When SiH₃F surface species on a TaSi₂(101̄2) slab with silicon termination is calculated with optB88-vdW//rev-vdW-DF2 (remark: the same calculation in rev-vdW-DF2 missed its lab check on binding energies; some starts fell apart, so it may be short-lived), the ΔG_ads (harmonic approximation, 200 °C, 10 Pa) is 0.41 eV, the ΔG_ads (harmonic approximation, 300 °C, 10 Pa) is 0.66 eV and the ΔG_ads (harmonic approximation, 400 °C, 10 Pa) is 0.92 eV.
When N2O adsorbed on Ru(0001) is calculated with rev-vdW-DF2 (remark: this method missed its lab check on binding energies; some starts fell apart, so it may be short-lived), the ΔG_ads (harmonic approximation, 200 °C, 10 Pa) is -0.07 eV, the ΔG_ads (harmonic approximation, 300 °C, 10 Pa) is 0.18 eV and the ΔG_ads (harmonic approximation, 400 °C, 10 Pa) is 0.43 eV.
When CH₂CCHCCH/Mo(111) is calculated with optB88-vdW//rev-vdW-DF2 (remark: the same calculation in rev-vdW-DF2 missed its lab check on binding energies), the ΔG_ads (harmonic approximation, 200 °C, 10 Pa) is -3.44 eV, the ΔG_ads (harmonic approximation, 300 °C, 10 Pa) is -3.12 eV and the ΔG_ads (harmonic approximation, 400 °C, 10 Pa) is -2.79 eV.
When EtCpH adsorbed on Si-terminated IrSi(011) (axes b < a < c) (EtCpH: 1-ethylcyclopentadiene) is calculated with rev-vdW-DF2 (remark: this method missed its lab check on binding energies), the ΔG_ads (harmonic approximation, 200 °C, 10 Pa) is -0.49 eV, the ΔG_ads (harmonic approximation, 300 °C, 10 Pa) is -0.18 eV and the ΔG_ads (harmonic approximation, 400 °C, 10 Pa) is 0.12 eV.
We ran r²SCAN+rVV10//rev-vdW-DF2 on cyclo[CH2CH2CH2CHCH] adsorbed on Si-terminated NiSi2(111) (remark: the same calculation in rev-vdW-DF2 missed its lab check on binding energies) and found that its ΔG_ads (harmonic approximation, 200 °C, 10 Pa) is 0.03 eV, its ΔG_ads (harmonic approximation, 300 °C, 10 Pa) is 0.31 eV and its ΔG_ads (harmonic approximation, 400 °C, 10 Pa) is 0.60 eV.
We ran r²SCAN+rVV10//rev-vdW-DF2 on SiH₂Cl₂* on Si-terminated TiSi₂(021) (C49 phase, cell with a < c < b) (remark: the same calculation in rev-vdW-DF2 missed its lab check on binding energies; some starts fell apart, so it may be short-lived) and found that its ΔG_ads (harmonic approximation, 200 °C, 10 Pa) is 0.82 eV, its ΔG_ads (harmonic approximation, 300 °C, 10 Pa) is 1.05 eV and its ΔG_ads (harmonic approximation, 400 °C, 10 Pa) is 1.27 eV.
We ran r²SCAN+rVV10//rev-vdW-DF2 on C₆H₆/W(110) (remark: the same calculation in rev-vdW-DF2 missed its lab check on binding energies) and found that its ΔG_ads (harmonic approximation, 200 °C, 10 Pa) is -1.77 eV, its ΔG_ads (harmonic approximation, 300 °C, 10 Pa) is -1.51 eV and its ΔG_ads (harmonic approximation, 400 °C, 10 Pa) is -1.25 eV.
We ran optB88-vdW//rev-vdW-DF2 on AlBr2Cl adsorbed on Al/Sc-terminated Al3Sc(111) (remark: the same calculation in rev-vdW-DF2 missed its lab check on binding energies) and found that its ΔG_ads (harmonic approximation, 200 °C, 10 Pa) is -0.76 eV, its ΔG_ads (harmonic approximation, 300 °C, 10 Pa) is -0.51 eV and its ΔG_ads (harmonic approximation, 400 °C, 10 Pa) is -0.26 eV.